Calculated properties

GeSb₂Se₄ (R3m), freestanding sheet, thickness 1 layer by LDA+SOC (remark: doubtful: it includes the strain energy of another functional's geometry) → E_f -0.18 eV/atom